| compound | space group | functional | remark | heat of formation [eV per atom] |
|---|---|---|---|---|
| Pb₄CdS₅ | I4/m, #87 | PET-MAD-S 1.6 (machine-learned potential) | - | -0.70 |
| ScIrCoSn | F-43m | r2SCAN | - | -0.61 |
| SrOs2O6 | P-31m | r²SCAN+D3(BJ)-ATM | - | -1.61 |
| MoPt2Cu | P4/mmm | LDA | doubtful: it includes the strain energy of another functional's geometry | -0.30 |
| MoPt | Pmma | rMS-RPBEl | doubtful: it includes the strain energy of another functional's geometry | -0.39 |
| Hf₂TiIrO₈ | Cmm2, #35 | HSE06 | doubtful: it includes the strain energy of another functional's geometry | -2.73 |
| Y7Ir2Te2 | Imm2 | r2SCAN | - | -1.06 |
| YbNi₂B₂C (ytterbium nickel borocarbide) | I4/mmm, #139 | MACE-MPA-0 (machine-learned potential) | - | -0.47 |
| Rb₄TeSSe₄ | Cm, #8 | MS0 | - | -0.92 |
| BaAg₃In | I4mm, #107 | MS-PBEl | doubtful: it includes the strain energy of another functional's geometry | -0.24 |
| Ta₃Mo | P2₁/m, #11 | r2SCAN | - | -0.11 |
| Y2Mo2Ge2C | C2/m | MS-B86bl | doubtful: it includes the strain energy of another functional's geometry | -0.60 |
| Ag₄Al₅ | P-1, #2 | PET-MAD-S 1.6 (machine-learned potential) | - | -0.02 |
| Ti3FeIr2 | P4/mmm | PET-OMat-S (machine-learned potential) | - | -0.71 |
| MgAuZn2 | I4/mmm | r2SCAN | - | -0.26 |
| Ba₄AgAuO₆ | Cmcm, #63 | vdW-DF-cx | doubtful: it includes the strain energy of another functional's geometry | -2.17 |